According to PBEsol+SOC, Zn substituting for Fe in L10 FePt (P4/mmm) (25% Zn) has an electronic DOS in a window of about ±0.4 eV centered on the Fermi energy of 0.858 states/eV per atom, a total magnetization of the cell of 10.31 μ_B, a highest spin magnetic moment among all atomic sites of 3.043 μ_B and a highest atom-resolved orbital moment mL in absolute value of 0.092 μ_B.
At the DFT-r2SCAN level, Ag₃GeS₄ (I4̄2m) shows an electronic DOS in a window of about ±0.4 eV centered on the Fermi energy of 0.532 states/eV per atom.
According to r²SCAN+SOC, a neutral nitrogen vacancy (VN) (site 2 of 2) in In₂Zr₈C₃N₃ (P3̄m1) (48-atom host supercell) has an electronic DOS in a window of about ±0.4 eV centered on the Fermi energy of 0.314 states/eV per atom.
According to mBEEF, Hg₄Cd₂Mg₂TeSe₇ (I4mm) has an electronic DOS in a window of about ±0.4 eV centered on the Fermi energy of 0.330 states/eV per atom.
According to HISS, nitrogen replacing boron (NB) in NiCr₂B₂ (P4/mbm) (1 of 16 replaced) (remark: doubtful: the run may have ended in a false, metastable or unconverged electronic or spin state) has an electronic DOS in a window of about ±0.4 eV centered on the Fermi energy of 0.354 states/eV per atom.
According to DFT-PBEsol, neutral cobalt on the iridium site (CoIr) in CoIr₂Mo (Cmcm) (32-atom host supercell) has an electronic DOS in a window of about ±0.4 eV centered on the Fermi energy of 0.836 states/eV per atom, a spin polarization near the Fermi level of 1.38 %, a total magnetization of the cell of 1.608 μ_B and a highest spin magnetic moment among all atomic sites of 0.811 μ_B.
According to DFT (LDA), IrCo₅Nb₂ (I4/mmm) has an electronic DOS in a window of about ±0.4 eV centered on the Fermi energy of 1.039 states/eV per atom.
At the DFT-PBEsol level, a neutral Ga-on-Ti antisite in TiGa6 (P63/mmc) (28-atom cell) shows an electronic DOS in a window of about ±0.4 eV centered on the Fermi energy of 0.365 states/eV per atom.
At the DFT-PBEsol level, a neutral ruthenium vacancy (VRu) (site 1 of 4) in Ru₉WTa₂ (P4/mmm) (48-atom host supercell) shows an electronic DOS in a window of about ±0.4 eV centered on the Fermi energy of 1.043 states/eV per atom.
At the optPBE-vdW level, neutral indium on the titanium site (InTi) in In₃Rh₂Ti₃ (P6̄2m) (24-atom host supercell) shows an electronic DOS in a window of about ±0.4 eV centered on the Fermi energy of 0.679 states/eV per atom.
According to vdW-DF3-opt1, CaIr2Sn2 (P4/nmm) has an electronic DOS in a window of about ±0.4 eV centered on the Fermi energy of 0.479 states/eV per atom.
At the HSEsol level, Ir₆WMn (P6̄m2) (remark: not the ground state) shows an electronic DOS in a window of about ±0.4 eV centered on the Fermi energy of 0.483 states/eV per atom, a spin polarization near the Fermi level of 30.75 %, a highest spin magnetic moment among all atomic sites of 3.949 μ_B and a mixing enthalpy with respect to P63/mmc WIr₃ and P63/mmc MnIr₃ of -36.93 meV atom⁻¹.
At the BEEF-vdW level, iron replacing ruthenium (FeRu) in Ni₃RuLa₂Si₄ (P4̄m2) (1 of 4 replaced) shows an electronic DOS in a window of about ±0.4 eV centered on the Fermi energy of 0.548 states/eV per atom.
At the DFT-r2SCAN level, neutral interstitial oxygen (Oᵢ) in IrSr₃N₃ (P6₃/m) (28-atom host supercell) shows an electronic DOS in a window of about ±0.4 eV centered on the Fermi energy of 0.563 states/eV per atom.
At the DFT-r2SCAN level, a neutral Pd-on-In antisite in YPd9In2 (P4/mmm) (24-atom cell) shows an electronic DOS in a window of about ±0.4 eV centered on the Fermi energy of 0.787 states/eV per atom.
At the WC level, Al₅Zn₂Ba (Immm) shows an electronic DOS in a window of about ±0.4 eV centered on the Fermi energy of 0.310 states/eV per atom.